Simulation summary

Pb3SSeTe in P3m1, substitutional bismuth on the selenium site (site 2 of 2), on 1 of 6 sublattice sites / r²SCAN / lattice constant a 4.412 Å / lattice constant c 21.62 Å / mean distance from the doped site to its 6 nearest neighbours 3.174 Å / change in volume per atom 0.662 %